Q: What does DD-r2SCAN + one-dimensional multiphonon theory with HSE06 coupling give for P at the Si position neighboring P at the Si position in β-silicon nitride (P63/m) (net spin moment: 1 μB for charge -1, 0 μB for charge -2) (remark: it has rearranged away from the named sites; one charge is never the lowest (negative U); such values missed their lab check badly, and real capture can be far faster)?
A: The electron capture cross-section σn at room temperature via direct multiphonon emission, defect charge q = -1 before capture is 6e-20 cm².

Task: estimate the r2SCAN + one-dimensional multiphonon theory with HSE06 coupling result for a Ti-site vacancy in anatase titanium dioxide (I41/amd) (N↑ − N↓ equivalent to 1 μB at q = -1 and 0 μB at q = -2, higher-lying local minimum at q = -2) (remark: one charge is never the lowest (negative U); the host also self-traps holes; from an extrapolated curve; other routes probably dominate; such values missed their lab check badly, and real capture can be far faster).
Answer: σp(T = 300 K) for direct multiphonon capture of a hole at a defect of charge -2 5.1e-15 cm²